Simulation summary

Crystal	Space group	System	Theory	Remark	Result
reaction RhF6* → RhF5* + F* on Si-terminated MnP-type RhSi(011) (axes b < a < c) precovered with 10.1 F per nm²	-	periodic surface cell of 1.58 square nanometres	RPBE//rev-vdW-DF2	the layer has a lower arrangement that the search missed; the saddle has no imaginary mode on a rigid slab; a structure isn't fully relaxed; the surface itself rearranges; the layer rearranges into a higher form than its reference, and a lower one may exist; may include a further rebuilding of the surface; any barrier to entering the layer is left out	E$_{TS}$ − E(gas-phase reactant) -3.54 eV
O vacancy near the amorphous La$_2$O$_3$/amorphous SiO$_2$ interface	-	1.2 Å into the amorphous SiO2 from interface 1, total charge 0, reaction: Si-Si + H2O → Si-OH + H-Si	DFT (r2SCAN)	one path at one site in one model; not checked against measurements	final-state energy on the reaction path, measured from the unreacted neutral site and isolated H$_2$O -1.78 eV
a-SiO$_2$/a-InGaZnO$_4$ stack	-	O atom (bonded to 1 H at 1.03 Å and 2 Si at 1.72 to 1.74 Å; bonded to the added H; 3.4 Å into the amorphous SiO2 from the interface) at interstitial H (charge +1; 4.1 Å into the amorphous SiO2 from the interface) in a stack	HSE06 ΔSCF	atoms' shifts narrowly missed their lab check; one small model of the interface	O 1s CLS vs. the same atom with the defect absent 3.19 eV
4H-silicon carbide	-	complex formed by a Mg-for-Si substitution and a Ga-for-Si substitution (Mg$_{\mathrm{Si}}$–Ga$_{\mathrm{Si}}$), ground-state configuration in each charge state	DFT (r2SCAN)	the pair may not be bound; not checked against measurements	algebraically smallest eigenvalue of P$_{ij}$, the elastic dipole tensor, in the -2 charge state with E$_F$ at the valence-band edge (positive if the crystal expands) 14.3 eV; P$_2$ (principal elastic dipole components ordered P$_1$ ≤ P$_2$ ≤ P$_3$, positive = expansive), q = -2, E$_F$ = E$_{VBM}$ 18.0 eV; largest principal elastic dipole component, q = -2, Fermi level referenced to and set at the VBM (positive sign for lattice dilation) 19.7 eV
GaAl$_3$P$_4$	P-43m, no. 215	Sb-for-Al substitution (Sb$_{\mathrm{Al}}$), atomically ordered alloy	hybrid DFT (HSE06)	-	max. stable charge state q 2 e; lower end of the stable charge-state range 0.00 e
interstitial carbon near the 4H-SiC(1-100)/SiO$_2$ interface	-	1.2 Å into amorphous SiO$_2$ from interface 2, bonded to 1 C + 3 Si at charge +2 and to 4 Si at charge -2	TASK	one site in one model; includes a wider rearrangement of the stack; its rebonding leaves an atom further out short of a bond; the defect moves or rebonds away from this site; not converged with the cell's size; its depth differs with its charge; the same calculation in HSE06 missed its lab check	disproportionation energy U_eff for 2 D^q → D^(q+1) + D^(q−1), q = +1 1.30 eV
Sn on B's site beside O on N's site in free-standing monolayer h-BN	-	-	r²SCAN+rVV10	depends on the cell's size; not checked against measurements	formation energy when neutral (from α-Sn, O2 gas, α-B and N2 gas) 2.19 eV
amorphous InGaZnO4 with 6.9 OH per nm²	-	reaction O-H* + SiCl4 → O-SiCl3* + HCl (first ligand exchange), 1.16 nm² cell	transition-state theory on rev-vdW-DF2//r²SCAN+rVV10	r2SCAN+rVV10 missed its lab check on barriers; a higher saddle may lie on the way; one patch of a glass that a learned potential made	log10(r/s⁻¹) per free site from the gas at 1 Torr and 100 °C 3.9; log10(r/s⁻¹) per free site from the gas at 1 Torr and 200 °C 3.3; log10(r/s⁻¹) per free site from the gas at 1 Torr and 300 °C 2.9; log10(r/s⁻¹) per free site from the gas at 1 Torr and 400 °C 2.7; base-10 logarithm of the forward reaction rate constant (s⁻¹) from the adsorbed complex at 100 °C 5.8; base-10 logarithm of the forward reaction rate constant (s⁻¹) from the adsorbed complex at 200 °C 7.6
alpha-germanium	-	complex formed by the O interstitial and the F interstitial (O$_{\mathrm{i}}$–F$_{\mathrm{i}}$), at the measured lattice, charge -1, Cs symmetry, local vibrational mode: the 2nd highest of 2	DFT-PBEsol	the cell may be too small	ω$_{harm}$ (64-site cell, 1 k-point) 453 cm⁻¹
tetragonal (P42/nmc) Hf0.5Zr0.5O2 with La on 6.25% of the cation sites, Gd on 6.25% of the cation sites and compensating vacancies on 3.12% of the O sites	-	stress-free, one quasi-random Hf14Zr14La2Gd2O62 cell	r²SCAN+rVV10	this method missed its lab check; the tetragonal cell is distorted, and is tetragonal only on average	mean strain-clamped static permittivity, electronic plus ionic 37.7; ε$_{min}$^S (static, smallest principal value) 24.3; intermediate principal static dielectric constant at constant strain 36.6; largest principal low-frequency dielectric constant, clamped (fixed strain) 52.2
interstitial Ag solute atom in hydrogenated amorphous silicon carbonitride SiCN:H (39% H)	-	cell average, taking the minimum-energy configuration from each cell	HSE06 on r²SCAN geometries	not checked against measurements; the glass is a bond-switching model	E(1+/1-) - E$_{VBM}$ 2.45 eV
a 6-atom Al cluster on bare GaN(10-10)	-	lowest form found, unreacted with the surface	HSE06+D3(BJ)//r²SCAN+rVV10	the same calculation in r2SCAN+rVV10 missed its lab check; the intact adatom is only metastable; a larger cell may hold a lower, longer shape; the flat form isn't level	average adatom–adatom binding energy per atom of the cluster, isolated-adatom reference (positive = attractive) 0.71 eV
iridium	Fm-3m, no. 225	randomly distributed substitutional V on Ir sites, c = 12.0/100 per lattice site	DFT-PBEsol	-	root-mean-square displacement of atoms from their ideal lattice positions 0.04 Å; ε$_{max}$, largest principal strain against the volume-matched perfect crystal, in any cell, ±2 pp 0.1 %
clean Si(001)-2×1	-	reaction H2O(g) → OH* + H* (dissociative adsorption) at facing atoms of two dimer rows (bare Si and bare Si), 2.36 nm² cell	r²SCAN+rVV10	-	TS bond length of the new O-Si bond 1.84 Å; TS bond length of the new H-Si bond 1.92 Å; saddle-point distance R(O···H) of the bond broken in the reaction 1.32 Å; TS imaginary frequency (lower bound) 1388 cm⁻¹
scandium trialuminide	Pm-3m, no. 221	L12 structure, tension along [111] at a constant pressure of 4 GPa, other stresses relaxed, stress and strain taken relative to the hydrostatic state	DFT (r2SCAN)	-	ΔV/V$_0$ at 1% tensile strain 0.7 %; ΔV/V$_0$ at 2.5% tensile strain 1.7 %; ΔV/V$_0$ at 5% tensile strain 3.5 %; ΔV/V$_0$ at 7.5% tensile strain 5.4 %; ΔV/V$_0$ at 10% tensile strain 7.4 %; ΔV/V$_0$ at 12.5% tensile strain 9.6 %
amorphous In-Ga-Zn oxide (In:Ga:Zn = 5:1:3)	-	O atom (bonded to 3 In and 1 Zn; 3.09 Å from the defect) at interstitial H (charge -1; as H on metal; nearest metals Zn at 1.7 Å, Zn at 1.9 Å, In at 2.3 Å, Ga at 2.4 Å and Zn at 3.1 Å)	HSE06 on r²SCAN geometries	such values missed their lab check; a learned potential made the glass; usually not the lowest form at this charge	¹⁷O NMR quadrupolar coupling parameter C_Q 1.73 MHz
amorphous In-Zn-O with In:Zn = 1:1	-	H atom (neighbours Zn at 1.71 Å (which has 3 O), In at 1.99 Å (4 O), In at 2.13 Å (5 O); nearest O at 2.74 and 2.84 Å) at an O vacancy holding one H (charge +1; as H on metal; the missing O was bonded to 2 In and 2 Zn; nearest metals Zn at 1.9 Å, In at 2.1 Å, In at 2.2 Å, Zn at 2.3 Å and Zn at 3.0 Å)	HSE06 on r²SCAN geometries	such values missed their lab check, which had only other elements; a learned potential made the glass	²H C_Q -0.042 MHz; EFG asymmetry parameter η 0.87
(01-12) surface of α-AlF$_3$ at its hexacoordinate site	-	reaction Al* + F* + H(Me2amd)(g) → Al(Me2amd)* + HF(g) (Me2amd = N,N'-dimethylacetamidinate) at a top Al atom (originally bonded to 6 F), in-plane supercell area: 1.92 nm2	rev-vdW-DF2//r²SCAN+rVV10	not checked against measurements	reaction energy of ligand uptake -0.82 eV
reactant complex of the gas-phase protolysis Ta((CH3)3CN)(N(CH3)2)3 + CH3OH → Ta((CH3)3CN)(N(CH3)2)2(CH3O) + HN(CH3)2	-	singlet spin state	ωB97X-D3(BJ)	-	length of the Ta–N bond that is cleaved in the reaction 2.02 Å; Mayer bond order for the tantalum–nitrogen bond that undergoes cleavage in the reaction 0.97; length of the H–O bond that is cleaved in the reaction 0.97 Å; Mayer bond order for the hydrogen–oxygen bond that undergoes cleavage in the reaction 0.94; r_Ta–O (bond formed during the reaction) 3.76 Å; Mayer bond order for the tantalum–oxygen bond established in the course of the reaction 0.04
zinc blende indium phosphide	-	complex formed by a Si-for-In substitution and a N-for-P substitution (Si$_{\mathrm{In}}$–N$_{\mathrm{P}}$), charge +1, atom: N with 1 Si at 1.79 Å and 3 In at 2.39 Å, part of the defect	DFT (r2SCAN)	-	N Bader charge q (ground state) -1.65 e
polar orthorhombic (Pca21) HfO2 with Ce on 12.5% of the cation sites	-	(111) film at +2% biaxial strain, one quasi-random Hf28Ce4O64 cell, uniform polarization reversal with oxygen crossing the cation planes, through Pbcm	r²SCAN+rVV10	not checked against measurements	polarisation switching barrier 171.6 meV per formula unit; end-point energy difference of the switching path (final minus initial) at fixed dopant arrangement -7.0 meV per formula unit; ferroelectric polarization P$_s$ along c, half of the total reversal 2P_s 74.7 μC cm⁻²; out-of-plane spontaneous polarization 42.5 μC cm⁻²
amorphous In-Zn-O with In:Zn = 1:5	-	nearest metal to an H on metal at an O vacancy holding one H (charge -1; with two electrons trapped on metals)	r²SCAN ΔSCF	not checked against measurements; a learned potential made the glass; most sites may ionize in a larger cell; some sites include a lasting rearrangement of the glass; most sites are probably less stable than at charge +1	Zn 2p ΔBE spread (1σ over the 16 selected sites that are Zn) 0.27 eV
amorphous indium gallium zinc oxide with an atomic ratio of In:Ga:Zn = 1:4:1	-	Zn atom (bonded to 5 O at 2.00 to 2.31 Å), melt-quench model no. 3, without defects	HSE06 on r²SCAN geometries	such values missed their lab check; a learned potential made the glass	C_Q (e²qQ/h) of ⁶⁷Zn 27.1 MHz
P42/nmc Hf$_{0.5}$Zr$_{0.5}$O$_2$ containing 6.25 cation% Al, 6.25 cation% Gd and compensating vacancies on 3.12% of O sites	-	stress-free, Hf$_{14}$Zr$_{14}$Al$_2$Gd$_2$O$_{62}$ SQS supercell, one configuration	HSE06 on r²SCAN+rVV10 geometries	not checked against measurements; the tetragonal cell is distorted, and is tetragonal only on average; 4f levels left out	shift of the highest occupied level from its position in the polar Pca2_1 phase, using anion alignment 0.04 eV; CBM relative to the polar Pca21 phase's CBM, anion-aligned 0.53 eV